Simulation summary

r2SCAN+rVV10 gives KZnSnTe3 in P21/m a maximum ρλ over the transport axes of 781 ×10⁻¹⁶ Ω m². r²SCAN predicts that V6W5Mn in Immm has a maximum ρλ over the transport axes of 18.8 ×10⁻¹⁶ Ω m². r²SCAN gives Sc10Sn3As3 in P-62m, No. 189 a maximum ρλ over the transport axes of 34.7 ×10⁻¹⁶ Ω m². r²SCAN gives IrPt2Cu in Cmmm, No. 65 a maximum ρλ over the transport axes of 7.39 ×10⁻¹⁶ Ω m². r²SCAN predicts that Ti5PdPt2 in P-4m2, No. 115 has a maximum ρλ over the transport axes of 28.0 ×10⁻¹⁶ Ω m². r²SCAN gives LiNi3Ge in Cmcm, No. 63 a maximum ρλ over the transport axes of 12.7 ×10⁻¹⁶ Ω m². r²SCAN gives RhPt6Cu2 in P42/mnm a maximum ρλ over the transport axes of 13.7 ×10⁻¹⁶ Ω m². r²SCAN predicts that Hf2Co2Ag in P4/mbm, No. 127 has a maximum ρλ over the transport axes of 17.7 ×10⁻¹⁶ Ω m². r²SCAN predicts that InNbS2 in P63/mmc, No. 194 has a maximum ρλ over the transport axes of 53.6 ×10⁻¹⁶ Ω m². r²SCAN predicts that Ta2CuAu in P4mm, No. 99 has a maximum ρλ over the transport axes of 15.7 ×10⁻¹⁶ Ω m². r²SCAN predicts that WMo5Rh6 in Cmmm, No. 65 has a maximum ρλ over the transport axes of 8.38 ×10⁻¹⁶ Ω m². r²SCAN gives YAu2Si in Cmcm, No. 63 a maximum ρλ over the transport axes of 30.1 ×10⁻¹⁶ Ω m².